HCO adsorbed on Mo(110) with an O precoverage of 6.2 nm⁻², in-plane cell area 1.12 nm²
functional: rev-vdW-DF2
net Bader charge on the adsorbate: -1.00 e
work function change on adsorption: 0.04 eV
highest harmonic wavenumber of the adsorbate: 2944 cm-1

CHC adsorbed on Ru(0001) with an N precoverage of 5.9 nm⁻², in-plane cell area 1.02 nm²
functional: rev-vdW-DF2
net Bader charge on the adsorbate: -0.63 e
work function change on adsorption: -0.26 eV
highest harmonic wavenumber of the adsorbate: 3050 cm-1

CH3C/Mo5Si3(110) (Si-terminated)
functional: rev-vdW-DF2
net Bader charge on the adsorbate: -1.05 e
work function change on adsorption (one adsorbate per 1.01 nm²): -0.19 eV
highest harmonic wavenumber of the adsorbate: 2964 cm-1

PCl3-adsorbed hydroxylated α-Al2O3 (0001) surface, 15.3 bridging OH groups/nm², molecularly adsorbed at 0.73 per nm²
functional: r2SCAN+rVV10
remark: at best metastable, as a reacted form is lower in r2SCAN+rVV10
net Bader charge on the adsorbate: -0.02 e
vacuum level shift on adsorption: 0.51 eV